{"formula": "Cu2Al4AsPSe4", "sg": "C222", "xc": "DFT (r2SCAN)", "mean distance from P to its 4 nearest neighbours [Å]": 2.372}